Simulation summary

PBE+D4 gives hexagonal copper(II) oxide in P63mc (remark: doubtful) a total magnetic moment per atom of 0.11 μ_B/atom.